1. SiO2 film on the Si(001) substrate in model 3, Si atom (bonded to 2 O at 1.62 to 1.65 Å and 2 Si at 2.31 to 2.32 Å; bonded to the added O; 2.5 Å into the Si from the interface) at a regular Si-Si bond with added O (charge 0; 1.5 Å into the Si from the interface) in a stack: HSE06 ΔSCF (remark: atoms' shifts narrowly missed their lab check; one small model of the interface; the frozen core made Si's shifts 12% too large in test molecules) core-level Si 2p binding-energy shift (relative to the same atom without the defect) 0.95 eV
2. GaN with Si3N4 films on its polar faces, Si atom (bonded to 4 N at 1.70 to 1.80 Å; 1.8 Å from the defect's centre; 2.6 Å into the amorphous Si3N4 from the interface at the Ga face (0001) of GaN) at an N dangling bond (backed by two Si) (charge -1; 3.2 Å into the amorphous Si3N4 from the interface at the Ga face (0001) of GaN) in a stack: r2SCAN ΔSCF on HSE06 geometries (remark: atoms' shifts narrowly missed their lab check; one small model of the interface; the defect has rebonded away from its first site; the frozen core made Si's shifts 12% too large in test molecules) core-level Si 2p binding-energy shift (relative to the mean line inside the amorphous Si3N4 without the defect) -0.64 eV
3. SiO2/4H-SiC (polar faces), Si atom (bonded to 3 C at 1.80 to 1.81 Å; 2.4 Å from the defect's centre; 3.6 Å into the 4H-SiC from the interface at the Si face (0001) of 4H-SiC) at a C vacancy (charge +2; 1.3 Å into the 4H-SiC from the interface at the Si face (0001) of 4H-SiC) in a stack: HSE06 ΔSCF (remark: atoms' shifts narrowly missed their lab check; one small model of the interface; atoms move off their sites; the frozen core made Si's shifts 12% too large in test molecules) core-level Si 2p binding-energy shift (relative to the same atom without the defect) 1.74 eV
4. SiO2 on GaN(1-100), Si atom (bonded to 3 O at 1.62 to 1.65 Å and 1 Si at 2.41 Å; 1.3 Å from the defect's centre; 3.6 Å into the amorphous SiO2 from the interface) at an O vacancy (charge 0; 4.3 Å into the amorphous SiO2 from the interface) in a stack: HSE06 ΔSCF (remark: atoms' shifts narrowly missed their lab check; one small model of the interface; the frozen core made Si's shifts 12% too large in test molecules) core-level Si 2p binding-energy shift (relative to the mean line inside the amorphous SiO2 without the defect) -0.78 eV
5. 4H-silicon carbide (P63mc), P on the C site complexed with a Si vacancy (PC–VSi), 4H polytype, charge -3, on the Si site with 4 C at 1.88 to 1.89 Å and the C site with 4 Si at 1.89 Å, atom: Si with 3 C at 1.88 to 1.91 Å and 1 P at 2.18 Å, 2.2 Å from the defect: HSE06 ΔSCF on r2SCAN geometries (remark: such values missed their lab check; the frozen core may make Si's shifts 10 to 20% too large) core-level Si 2p binding-energy shift (relative to the same site in the perfect crystal) -1.37 eV, core-level Si 2p binding-energy shift (relative to the mean over Si's sites in the perfect crystal) -1.35 eV
6. HfO2/SiO2 on (001) Si0.75Ge0.25 coherently strained to silicon, Si atom (bonded to 1 H at 1.55 Å, 2 Si at 2.36 to 2.38 Å and 1 P at 2.37 Å; bonded to the added H and P; 1.3 Å into the Si0.75Ge0.25 from the Si0.75Ge0.25/SiO2 interface at the channel's upper face) at P on Si's site with added H (charge 0; 1.9 Å into the Si0.75Ge0.25 from the Si0.75Ge0.25/SiO2 interface at the channel's upper face) in a stack: PBEsol ΔSCF on HSE06 geometries (remark: atoms' shifts narrowly missed their lab check; one small model of the interface; the alloy is an ordered stand-in; the frozen core made Si's shifts 12% too large in test molecules) core-level Si 2p binding-energy shift (relative to the mean line inside the Si0.75Ge0.25 without the defect) 0.21 eV, initial-state part of the Si 2p shift (relative to the mean line inside the Si0.75Ge0.25 without the defect) 0.04 eV, final-state (screening) part of the Si 2p shift (relative to the mean line inside the Si0.75Ge0.25 without the defect) 0.17 eV
7. SiO2 on the (110) surface of Si0.75Ge0.25 constrained in plane to the silicon lattice, Si atom (bonded to 2 O at 1.60 to 1.62 Å, 1 Cl at 2.03 Å and 1 Si at 2.32 Å; bonded to the added Cl; 1.3 Å into the amorphous SiO2 from the interface) at a Si dangling bond (backed by two O and one Si) with added Cl (charge 0; 1.8 Å into the amorphous SiO2 from the interface) in a stack: HSE06 ΔSCF (remark: atoms' shifts narrowly missed their lab check; one small model of the interface; the frozen core made Si's shifts 12% too large in test molecules; includes this model's interface dipole) core-level Si 2p binding-energy shift (relative to the mean line inside the Si0.75Ge0.25 without the defect) 2.54 eV
8. ZrO2/SiO2 on Si(001), Si atom (bonded to 1 O at 1.65 Å and 3 Si at 2.38 to 2.49 Å; 1.3 Å from the defect's centre; 0.4 Å into the Si from the Si/SiO2 interface at the channel's upper face) at an O vacancy (charge 0; 0.1 Å into the amorphous SiO2 from the Si/SiO2 interface at the channel's upper face) in a stack: HSE06 ΔSCF (remark: atoms' shifts narrowly missed their lab check; one small model of the interface; the frozen core made Si's shifts 12% too large in test molecules) core-level Si 2p binding-energy shift (relative to the mean line inside the Si without the defect) 1.20 eV
9. amorphous InGaZnO4 capped with amorphous SiO2, Si atom (bonded to 4 O at 1.57 to 1.77 Å; 2.8 Å from the defect's centre; 4.6 Å into the amorphous SiO2 from the interface) at an O vacancy (charge +2; 3.2 Å into the amorphous SiO2 from the interface) in a stack: r2SCAN ΔSCF on HSE06 geometries (remark: atoms' shifts narrowly missed their lab check; one small model of the interface; includes a wider rearrangement of the stack; atoms move off their sites; the frozen core made Si's shifts 12% too large in test molecules; not converged with the cell's size) core-level Si 2p binding-energy shift (relative to the same atom without the defect) 2.14 eV
10. Hf0.5Zr0.5O2/SiO2 on Si(001), Si atom (bonded to 3 O at 1.62 to 1.65 Å and 1 Si at 2.42 Å; 1.6 Å from the defect's centre; 2.6 Å into the amorphous SiO2 from the Si/SiO2 interface at the channel's lower face) at an O vacancy (charge 0; 2.3 Å into the amorphous SiO2 from the SiO2/Hf0.5Zr0.5O2 interface nearest the channel's lower face) in a stack: PBEsol ΔSCF on HSE06 geometries (remark: atoms' shifts narrowly missed their lab check; one small model of the interface; includes a wider rearrangement of the stack; the frozen core made Si's shifts 12% too large in test molecules; includes this model's interface dipole) core-level Si 2p binding-energy shift (relative to the mean line inside the Si without the defect) 2.70 eV, initial-state part of the Si 2p shift (relative to the mean line inside the Si without the defect) 1.18 eV, final-state (screening) part of the Si 2p shift (relative to the mean line inside the Si without the defect) 1.52 eV
11. Si(001)/SiO2/HfO2 stack, Si atom (bonded to 3 O at 1.61 to 1.70 Å and 1 Si at 2.38 Å; 1.1 Å from the defect's centre; 1.2 Å into the amorphous SiO2 from the SiO2/HfO2 interface nearest the channel's upper face) at an O vacancy (charge 0; 1.6 Å into the amorphous SiO2 from the SiO2/HfO2 interface nearest the channel's upper face) in a stack: HSE06 ΔSCF (remark: atoms' shifts narrowly missed their lab check; one small model of the interface; the frozen core made Si's shifts 12% too large in test molecules; includes this model's interface dipole) core-level Si 2p binding-energy shift (relative to the mean line inside the Si without the defect) 3.29 eV
12. pseudomorphic Si0.5Ge0.5 on Si(001), Si atom (bonded to 3 Si at 2.35 to 2.49 Å; 2.1 Å from the defect's centre; 0.6 Å into the Si from the interface) at a Si vacancy (charge 0; 2.0 Å into the Si from the interface) in a stack: r2SCAN ΔSCF on HSE06 geometries (remark: atoms' shifts narrowly missed their lab check; one small model of the interface; the frozen core made Si's shifts 12% too large in test molecules; includes this model's interface dipole) core-level Si 2p binding-energy shift (relative to the mean line inside the Si0.5Ge0.5 without the defect) -0.22 eV
13. Si(001)–Si4O5N2 interface, Si atom (bonded to 2 O at 1.64 to 1.69 Å and 2 N at 1.69 to 1.77 Å; bonded to the added N; 1.7 Å into the amorphous Si4O5N2 from the interface) at an O vacancy with added NH (charge 0; 0.2 Å into the amorphous Si4O5N2 from the interface) in a stack: PBEsol ΔSCF on HSE06 geometries (remark: atoms' shifts narrowly missed their lab check; one small model of the interface; the frozen core made Si's shifts 12% too large in test molecules) core-level Si 2p binding-energy shift (relative to the same atom without the defect) -0.41 eV, initial-state part of the Si 2p shift (relative to the same atom without the defect) -0.30 eV, final-state (screening) part of the Si 2p shift (relative to the same atom without the defect) -0.11 eV
14. Ru(0001)/a-SiO2/Ru(0001) stack with 1.1 extra O atoms per nm², Si atom (bonded to 3 O at 1.61 to 1.67 Å and 1 Si at 2.51 Å; 1.2 Å from the defect's centre; 3.5 Å into the amorphous SiO2 from the electrode's outer plane) at an O vacancy (3.8 Å into the amorphous SiO2 from the electrode's outer plane) in a stack: LAK ΔSCF on r2SCAN geometries (remark: atoms' shifts narrowly missed their lab check; one small model of the interface; the shift's zero is unsure by a few tenths of an eV; the frozen core made Si's shifts 12% too large in test molecules) core-level Si 2p binding-energy shift (relative to the mean line 3 to 5.5 Å from the metal in the amorphous SiO2 without the defect) -1.68 eV
15. SiO2/Si3N4, Si atom (bonded to 2 O at 1.65 to 1.66 Å and 2 N at 1.70 to 1.71 Å; 1.6 Å from the defect's centre; 1.3 Å into the amorphous Si3N4 from the interface) at an O vacancy (charge +2; 0.2 Å into the amorphous SiO2 from the interface) in a stack: r2SCAN ΔSCF on HSE06 geometries (remark: atoms' shifts narrowly missed their lab check; one small model of the interface; the defect has rebonded away from its first site; the frozen core made Si's shifts 12% too large in test molecules; not converged with the cell's size) core-level Si 2p binding-energy shift (relative to the mean line inside the amorphous Si3N4 without the defect) 2.17 eV
16. β-Si3N4 (P63/m), Au on Si's site, charge -3, atom: Si with 4 N at 1.62 to 1.77 Å, 3.5 Å from the defect: r2SCAN ΔSCF (remark: such values missed their lab check; the frozen core may make Si's shifts 10 to 20% too large) core-level Si 2p binding-energy shift (relative to the perfect crystal) -2.16 eV, initial-state part of the Si 2p shift (relative to the perfect crystal) -2.11 eV, final-state (screening) part of the Si 2p shift (relative to the perfect crystal) -0.05 eV